In2Te3 (space group Cc), negative charge carriers (e⁻) / HSE06 with spin–orbit coupling / absolute Seebeck coefficient S(T = 900 K) at doping level N = 1e+18 cm⁻³ -491 uV/K / absolute Seebeck coefficient S(T = 900 K) at doping level N = 1e+19 cm⁻³ -312 uV/K / absolute Seebeck coefficient S(T = 900 K) at doping level N = 1e+20 cm⁻³ -204 uV/K / absolute Seebeck coefficient S(T = 900 K) at doping level N = 1e+21 cm⁻³ -119 uV/K
MgAgAs-type HoAuSn, negative charge carriers (e⁻) / r2SCAN with spin–orbit coupling (remark: The undoped crystal's own electrons and holes change the coefficient by 10 μV/K or more up to 10²⁰ per cm³ at 300 K, up to 10²⁰ at 600 K and up to 10²⁰ at 900 K, and the second set's often at heavier doping and lower temperature too. Those values hang on the overlap, and on giving electrons and holes the same relaxation time. r2SCAN can close a real gap. In the DFT code and without spin-orbit coupling, HSE06 gives these bands a gap of 0.21 eV) / highest power factor normalised by the relaxation time at 300 K with a Seebeck coefficient of magnitude no less than 100 microvolts per K 12 ×10¹⁰ W/(m K² s)
ordered Cd0.2Zn0.8S (space group P3m1), at 300 kelvin / r²SCAN / κL 11 W/(m K) / κL (isotopically pure) 12 W/(m K) / κL at 100 nm grain size 5.0 W/(m K) / lattice component of thermal diffusivity 6.1 mm²/s / constant-volume volumetric heat capacity ρc_v 1.82 MJ/(m³ K) / anharmonic phonon line width in % of frequency (heat-capacity-weighted average) 1.8
La3NSe3 (space group C2/m) / r2SCAN+rVV10 (remark: has imaginary modes; without LO-TO splitting) / maximum zone-center phonon frequency (no LO-TO splitting) 484 cm⁻¹